Simulation summary

Calculations on polar orthorhombic (Pca21) ZrO2 ((111) film at 0% biaxial strain, uniform polarization reversal through the tetragonal structure) with r²SCAN (remark: not checked against measurements) yield an energy barrier for polarization reversal of 41.2 meV per formula unit and a P$_{sp}$ (half the switching charge along c) of 51.7 μC cm⁻².
With RPBE + transition-state theory with r²SCAN vibrations, we obtain for orthorhombic RhSi (Pnma) (Rh-rich by 0.2 at.%) (remark: the same calculation in r2SCAN missed its lab check on diffusion in compounds; a lower path may exist) an E$_a$ of the net-transport (non-tracer) diffusivity of Rh along b at 300 °C of 0.74 eV, a log₁₀ of the b-axis Rh diffusivity for net mass transport (not the tracer diffusivity) in cm²/s at 100 °C of -17.1, a log₁₀ of the b-axis Rh diffusivity for net mass transport (not the tracer diffusivity) in cm²/s at 300 °C of -13.6 and a log₁₀ of the b-axis Rh diffusivity for net mass transport (not the tracer diffusivity) in cm²/s at 400 °C of -12.7.
With ωB97X-D3(BJ), we obtain for gaseous BeMe⁻ (singlet, anion of: methylberyllium) an energy of zero-point vibrations of 0.924 eV, a lowest harmonic frequency of 506 cm^-1 and an ω$_{max}$ (harmonic) of 3054 cm^-1.
Calculations on Cl substituting for Si at the Σ9 (221)[1-10] symmetric tilt grain boundary in fluorite CoSi2 (substituting for Si 2.7 Å from the boundary plane, one solute atom per 1.27 nm²) with r²SCAN (remark: not checked against measurements) yield an energy of the segregated solute minus that of the solute on a substitutional site in bulk CoSi$_2$ of -0.08 eV.
Calculations on the reaction O-H* + GaMe3 → O-GaMe2* + CH4 (first ligand exchange) on hydroxylated wurtzite ZnO(0001) surface with a bridging OH density of 5.6 nm⁻² (lateral cell area of 1.08 nm²) with RPBE//r²SCAN+rVV10 (remark: not checked against measurements; a more strongly bound state lies off this path; the polar slab has an unscreened field) yield a precursor-state adsorption energy before reaction (negative = bound) of -0.13 eV.
With PBEsol ΔSCF on r²SCAN+rVV10 geometries, we obtain for an Al atom (bonded to 2 C, and to O and Ru of the surface) of intact adsorbed AlMe3 on Ru(0001) with one hcp-bound O atom per four top-layer Ru atoms (2×2 periodicity) (areal coverage of 0.99 per square nanometer) (remark: not checked against measurements; partly dissociated, with a bond stretched by over 18%; at best metastable, as a reacted form is lower) a core-level Al 2p3/2 binding-energy shift (relative to Al bonded to 3 C in gaseous AlMe3, after adding the adsorbate-free surface's work function) of -0.71 eV.
Calculations on the reaction Hf(MeCp)2Me(OMe) → Hf(MeCp)2(OMe)* + Me* (Hf(MeCp)2Me(OMe) = methoxo(methyl)bis(methylcyclopentadienyl)hafnium) on Cu$_2$O(100) with 5.6 bridging OH per 100 Å² (model for the native oxide on copper) (slab cell with a surface area of 1.43 nm²) with optB88-vdW//r²SCAN+rVV10 (remark: not checked against measurements) yield a reaction energy to the adsorbed products, relative to the separated reactants of -1.50 eV.
With HISS, we obtain for an Ga3≡As• dangling bond near the HfO$_2$/GaAs(110) interface (1.3 Å into the GaAs from interface 1, the upper (110) face of GaAs against HfO2, total charge 0, reaction: As• + H2 → As-H + H) (remark: one path at one site in one model; the released atom ends up bonded, not free; an end point may not be fully relaxed; not checked against measurements) a back-reaction barrier, E$_b$,rev of 0.15 eV.
With ωB97M-V//ωB97X-D3(BJ), we obtain for the reaction FeF$_2$(CO)$_3$(g) → FeF(CO)$_3$(g) + F(g) (remark: not checked against measurements; a ground state's spin is unsure) a BDE(0 K) of 4.23 eV.
With transition-state theory on optB88-vdW//r²SCAN+rVV10, we obtain for the reaction O-H* + MoO2(acac)2 → O-MoO(OH)(acac)2* (MoO2(acac)2 = bis(acetylacetonato)dioxomolybdenum) on OH-terminated a-MoO$_3$ (4.1 OH/nm²) as a model for molybdenum native oxide (lateral cell area 1.46 nm², under 10 Pa of gas) (remark: r2SCAN+rVV10 missed its lab check on sticking probabilities; an upper limit; from a constrained structure, not a true saddle; one patch of a glass that a learned potential made; the product can fall back, so it assumes a further step that takes 1 s; with estimated vibrations) a log10(net TOF / s⁻¹) at 150 °C, without competing reactions of -13.8, a log10(net TOF / s⁻¹) at 250 °C, without competing reactions of -11.5, a log10(net TOF / s⁻¹) at 350 °C, without competing reactions of -10.3 and a log10(net TOF / s⁻¹) at 450 °C, without competing reactions of -11.1.
With RPBE//r²SCAN+rVV10, we obtain for the reaction Mg* + 2 F* + SiBr4(g) → Mg vacancy + MgFBr(g) + SiFBr3(g) at a top Mg atom (originally bonded to 5 F) on (110) MgF$_2$ surface (A = 1.58 nm² per surface cell) (remark: r2SCAN+rVV10 missed its lab check on which materials etch) a ΔE$_{rxn}$ per atom removed (overall reaction) of 3.65 eV.
With GGA-PBEsol, we obtain for ZrO$_2$, antipolar o-phase (Pbca), Sn on 6.25% of cation sites, 3.12% of O sites vacant and uncompensated (fully relaxed Zr$_{30}$Sn$_2$O$_{62}$ supercell, one special quasi-random structure) (remark: not checked against measurements) a shortest pseudocubic lattice parameter of 5.003 angstrom, an intermediate edge length of the pseudocubic cell of 5.098 angstrom and a longest pseudocubic lattice parameter of 5.257 angstrom.